zinc-blende gallium monoarsenide (F-43m, No. 216), complex of Ga on the As site and C at the As position, charge 0, spin 1/2, about Cs symmetry, nucleus: As with 4 Ga at 2.45 to 2.47 Å, 4.02 Å from the atom with the most spin, mean of 2 alike by HSE06 hybrid DFT (remark: probably depends on the cell's size; the sign means little, as η is near 1) => quadrupole coupling eQVzz/h of ⁷⁵As 18.9 MHz, field-gradient asymmetry η 0.92